r2SCAN, initial state alone run on K9Hg5TlTe5 (No. 82), element: Hg finished: mean initial-state estimate of the Hg 4f7/2 binding energy = 99.17 eV, range of the initial-state estimates of Hg 4f7/2 over the sites = 0.00 eV